At the harmonic transition-state theory on optB88-vdW//rev-vdW-DF2 level, SiH2Cl2(a) → SiH2Cl(a) + Cl(a) on CoSi2(110)-Co/Si (remark: the same calculation in rev-vdW-DF2 missed its lab check on barriers; it probably has a faster way to split) shows a log10 of the forward rate constant in s⁻¹ (200 °C) of 7.1, a log10 of the forward rate constant in s⁻¹ (300 °C) of 7.9, a log10 of the forward rate constant in s⁻¹ (400 °C) of 8.5, a log10 of the backward rate constant in s⁻¹ (300 °C, per site at unit coverages) of 1.6 and a log10 of the reaction probability per collision from the gas (300 °C) of -4.0. At the PBEsol level, interstitial chlorine in YSi (yttrium monosilicide) in Cmcm (remark: not checked against measurements) shows a formation energy relative to that of Cl's most stable site (extreme Si-rich limit, where a native defect costs no energy) of 0.37 eV. According to r2SCAN, Cu migration by the vacancy mechanism in TiSi in Pnma (on Ti's site, paired with a vacancy of Ti, axes b < c < a) (remark: not checked against measurements; activation energies built on it missed their lab check) has a migration barrier (along [010]) of 3.15 eV, a upper bound on the migration barrier (in all three dimensions) of 3.64 eV and a top of the highest hop in which the guest moves (above the lowest guest-vacancy pair) of 1.11 eV. According to RPBE on rescaled rev-vdW-DF2 geometries, substitutional Ir at the Ti site 4.0 Å below the Al-terminated Al3Ti(110) surface (remark: the same calculation in rev-vdW-DF2 missed its lab check on pure metals) has a substitution energy (Ir taken from solid Ir, Ti returned to solid Ti) of -0.31 eV. At the PBEsol on r2SCAN+rVV10 geometries level, a shorted capacitor of wurtzite Zn0.67Mg0.33O (0001) between Rh-ended RhAl(001) electrodes (8 cation planes thick, ordered alloy with zigzag chains of the rarer cation, CsCl-type RhAl strained to fit the film, abrupt single-domain model) (remark: the same calculation in r2SCAN+rVV10 missed its lab check; the electrode is strained by up to 5.8%; a band edge may be pinned at the Fermi level; includes any change in the interface's bonding) shows a change in the electron barrier on polarization switching (pointing away from the electrode minus toward it) of -0.28 eV. At the HSE06 level, interstitial H near the interface of Si3N4 on Si(111) (1.3 Å into the amorphous Si3N4 from interface 2, bonded to 1 N at charge +1, bonded to 1 N at charge -1, Fermi level at the VBM of Si, against H2 molecules) (remark: one site in one model; its rebonding leaves an atom further out short of a bond; the H stays a proton, with its electrons on the stack's own atoms; not checked against measurements) shows a formation energy (charge 0) of 0.63 eV. According to a mean-field microkinetic model on RPBE//rev-vdW-DF2 (worse than guessing on published processes), thermal atomic layer deposition of Co on Co(0001) from Co(CH2CHCH2)(CO)3 and H2O, with Co(CH2CHCH2)(CO)3 dosed first (doses: 10 Pa for 2 s then 100 Pa for 10 s, with 5 s purges) (remark: this model missed its lab check; the model has no sink for the precursor's carbon, so any that stays limits growth; saturation is unsure, as dense layers rebuild the surface; no growth of Co, with solid C favoured; that may be false, as this functional puts deposition too far uphill) has a net Co growth per cycle (100 °C) of 0.0054 atoms/nm², a net Co growth per cycle (200 °C) of 0.014 atoms/nm² and a net Co growth per cycle (300 °C) of 0.10 atoms/nm². According to optB88-vdW//rev-vdW-DF2, the reaction MoOF4* → MoF4* + O* on Mo(110) precovered with 7.1 CH3 per nm² (1.12 nm² cell) (remark: the same calculation in rev-vdW-DF2 missed its lab check on clean surfaces' barriers; the layer rearranges into a higher form than its reference, and a lower one may exist) has an activation barrier from the adsorbed reactant of 0.33 eV and an energy of the transition state less that on the clean surface, both relative to the gas of 2.02 eV. According to r2SCAN molecular dynamics, one impact of a neutral 15 eV Ar atom on WS2 in the monolayer limit (θi = 0° from the normal, aim point 0.1 Å off the center of the widest top-layer gap, impact parameter b = 1.73 Å (top S) and 1.87 Å (top S), T_slab = 0 K, depth = 0 at the topmost host atom, positive downward) (remark: one trajectory, not a mean) has a kinetic energy of the projectile (at 72.1 fs) of 3.01 eV, a kinetic energy of the projectile (at 86 fs) of 6.78 eV, a kinetic energy of the projectile (at 96.9 fs) of 8.05 eV and a kinetic energy of the projectile (at 107.2 fs) of 8.24 eV. At the r2SCAN-D4//ωB97X-D3(BJ) level, the gas-phase protolysis Ta(OH)3I2 + H2O → Ta(OH)4I + HI (remark: the same calculation in ωB97M-V missed its lab check on transition metals' reaction enthalpies) shows a reaction enthalpy at 298 K of -7.6 kJ/mol. According to r2SCAN, the (101) surface of IrO2 in P42/mnm (rutile-type structure, 15.5 Å slab, relaxed in the 1×1 cell, cut between atomic planes 0.99 Å apart, with O outermost on both sides) has a work function of 5.34 eV. According to HISS, a near-interface N dangling bond back-bonded to two Al and one Ga for Si3N4 on polar Al0.25Ga0.75N faces (0.8 Å into the Al0.25Ga0.75N from interface 2, the N face, (000-1), of Al0.25Ga0.75N against Si3N4, total charge 0, reaction: N-H → bare N + H on a nearby anion) (remark: one path at one site in one model; not checked against measurements) has a forward barrier of 1.07 eV, a reverse barrier of 1.00 eV and a reaction energy (final less initial state) of 0.08 eV. At the r2SCAN level, C_O with added H near the a-Al2O3/a-InGa3Zn2O8 interface (in the amorphous InGa3Zn2O8, 1.0 Å away from interface 1) (remark: one site in one model; one charge is only metastable; the passivant doesn't stay bonded at the defect; includes a wider rearrangement of the stack; an unsure charge correction; its depth differs with its charge; the same calculation in HSE06 missed its lab check) shows a transition level above valence band of amorphous InGa3Zn2O8 (+7/+6) of 3.63 eV. According to ωB97M-V/C-PCM//B3LYP-D4, the reaction H2O + Hf(OH)3(NH2) → NH3 + Hf(OH)4 in aqueous solution (undissociated solutes at 1 mol L⁻¹ in pure water, no explicit solvent molecules) (remark: checked against only a few measurements) has a Gibbs energy of reaction at 25 °C of -69.5 kJ/mol. According to RPBE, ZrO2 (zirconia) in P21/c (baddeleyite-type, a < b < c setting, β = 99°, fully relaxed uniaxial tension in the [001] direction) (remark: the same calculation in r2SCAN missed its lab check; the functionals may not fail in the same way) has an ideal tensile strength (first peak of the true stress) of 8.16 GPa. At the r2SCAN+rVV10//rev-vdW-DF2 level, the reaction Zr(CH3)2Cp2* → Zr(CH2)(CH3)Cp2* + H* on Si-terminated ZrSi2(021) (axes c < a < b) (remark: this method puts whole depositions too far uphill) shows a reaction energy (each species adsorbed separately) of -0.93 eV.